Simulation summary

Within r2SCAN+SOC, neutral V(Pd) (site 1 of 2) in In6Pd6Ca in C2/m (supercell of 26 atoms) is found to have a DOS within ~0.4 eV of EF of 0.444 states/eV per atom.
Within HSE06 hybrid DFT, neutral V(Al) (site 1 of 5) in Al5InP4Sb2 in P3m1 (supercell of 48 atoms) is found to have a DOS within ~0.4 eV of EF of 0.162 states/eV per atom.